DFT results

AlN, C replacing Al ($\mathrm{C_{Al}}$), charge +2, spin 1/2, about Cs symmetry, nucleus: Al with 4 N at 1.85 to 2.04 Å, 5.15 Å from the atom with the most spin, mean of 2 alike | DFT-HSE06 (remark: the isotropic part lacks core polarization) | smallest-magnitude principal component of A(²⁷Al): -1.13 MHz | intermediate-magnitude principal value of the ²⁷Al hyperfine tensor: -1.92 MHz | largest-magnitude principal value of the ²⁷Al hyperfine tensor: -1.95 MHz